amorphous InGaZnO4, O atom (bonded to 1 In, 2 Ga and 1 Zn; 3.16 Å from the defect) at an O vacancy (charge 0; the missing O was bonded to 2 In and 1 Ga; nearest metals Ga at 1.7 Å, In at 1.9 Å, In at 2.7 Å, In at 3.5 Å and In at 3.6 Å) by LAK on r2SCAN geometries (remark: such values missed their lab check; a learned potential made the glass) => ¹⁷O quadrupole coupling C_Q (eQV_zz/h) 3.84 MHz
amorphous InGaZnO_x (In/Ga/Zn molar ratio 3/1/1), O atom (bonded to 4 In at 2.10 to 2.28 Å), quenched structure 2, no defects by LAK on r2SCAN geometries (remark: such values missed their lab check; a learned potential made the glass) => ¹⁷O quadrupole coupling C_Q (eQV_zz/h) 2.59 MHz
indium gallium oxide (amorphous, 1 In per 5 Ga), O atom (bonded to 1 In and 2 Ga; 3.93 Å from the defect) at interstitial H (charge +1; as a hydroxyl; nearest metals Ga at 2.5 Å, Ga at 2.5 Å, Ga at 2.7 Å, Ga at 2.8 Å and Ga at 3.1 Å) by LAK on r2SCAN geometries (remark: such values missed their lab check; a learned potential made the glass) => ¹⁷O quadrupole coupling C_Q (eQV_zz/h) 5.21 MHz
amorphous Ga2O3, O atom (bonded to 3 Ga at 1.81 to 1.94 Å) (the lower in coupling of 2 such), quenched structure 1, no defects by DFT-r2SCAN (remark: such values missed their lab check; a learned potential made the glass) => ¹⁷O quadrupole coupling C_Q (eQV_zz/h) 4.50 MHz, EFG tensor asymmetry 0.53
amorphous In-Ga-Zn oxide (In:Ga:Zn = 2:1:1), O atom (bonded to 1 In, 1 Ga and 1 Zn; 2.88 Å from the defect) at an O vacancy (charge 0; the missing O was bonded to 2 In and 1 Ga; nearest metals Ga at 1.6 Å, In at 1.7 Å, In at 2.2 Å, Zn at 3.8 Å and In at 3.9 Å) by LAK on r2SCAN geometries (remark: such values missed their lab check; a learned potential made the glass) => ¹⁷O quadrupole coupling C_Q (eQV_zz/h) 4.09 MHz
amorphous In2O3, O atom (bonded to 4 In at 2.15 to 2.17 Å), quenched structure 4, no defects by r2SCAN with semicore states (remark: such values missed their lab check; a learned potential made the glass) => ¹⁷O quadrupole coupling C_Q (eQV_zz/h) -1.97 MHz
amorphous InGaZnO_x (In/Ga/Zn molar ratio 2/2/1), O atom (bonded to 3 In and 1 Zn; to 3 In without the defect; 3.78 Å from the defect) at interstitial H (charge -1; as H on metal; nearest metals Zn at 1.6 Å, In at 2.1 Å, Ga at 2.7 Å, In at 2.8 Å and In at 3.3 Å) by HSE06 on r2SCAN geometries (remark: such values missed their lab check; a learned potential made the glass; usually not the lowest form at this charge; includes a lasting rearrangement of the glass) => ¹⁷O quadrupole coupling C_Q (eQV_zz/h) -3.41 MHz
indium zinc oxide (amorphous, 1 In per 3 Zn), O atom (bonded to 2 In and 2 Zn; 2.70 Å from the defect) (the higher in coupling of 2 such) at interstitial H (charge -1; as a hydroxyl; nearest metals Zn at 2.2 Å, Zn at 2.3 Å, In at 2.5 Å, In at 2.6 Å and In at 2.6 Å) by DFT-r2SCAN (remark: such values missed their lab check; a learned potential made the glass; it may ionize in a larger cell; metals trap two of the electrons, and in HSE06 such forms are almost never as stable as charge +1; includes a lasting rearrangement of the glass) => ¹⁷O quadrupole coupling C_Q (eQV_zz/h) 4.22 MHz, EFG tensor asymmetry 0.52
amorphous In-Ga-Zn oxide (In:Ga:Zn = 1:3:6), O atom (bonded to 2 Ga and 1 Zn; 2.89 Å from the defect) at an O vacancy holding one H (charge +1; as H on metal; the missing O was bonded to 2 Ga and 1 Zn; nearest metals Ga at 1.8 Å, Zn at 2.3 Å, Ga at 2.3 Å, Zn at 3.1 Å and Ga at 3.1 Å) by DFT-r2SCAN (remark: such values missed their lab check; a learned potential made the glass) => ¹⁷O quadrupole coupling C_Q (eQV_zz/h) 5.43 MHz, EFG tensor asymmetry 0.35
amorphous InGaZnO_x (In/Ga/Zn molar ratio 5/1/6), O atom (bonded to 2 In and 2 Zn at 1.99 to 2.15 Å) (the lower in coupling of 2 such), quenched structure 2, no defects by r2SCAN with semicore states (remark: such values missed their lab check; a learned potential made the glass) => ¹⁷O quadrupole coupling C_Q (eQV_zz/h) -2.46 MHz
indium gallium oxide (amorphous, 1 In per 1 Ga), O atom (bonded to 1 In and 3 Ga at 1.92 to 2.19 Å), quenched structure 1, no defects by LAK on r2SCAN geometries (remark: such values missed their lab check; a learned potential made the glass; the sign means little, as η is near 1) => ¹⁷O quadrupole coupling C_Q (eQV_zz/h) -1.54 MHz
amorphous InGaZnO_x (In/Ga/Zn molar ratio 1/1/2), O atom (bonded to 1 Ga and 2 Zn; 3.91 Å from the defect) at interstitial H (charge +1; as a hydroxyl; nearest metals In at 2.5 Å, In at 2.6 Å, Zn at 2.7 Å, In at 2.8 Å and Zn at 2.8 Å) by DFT-r2SCAN (remark: such values missed their lab check; a learned potential made the glass) => ¹⁷O quadrupole coupling C_Q (eQV_zz/h) 4.66 MHz, EFG tensor asymmetry 0.80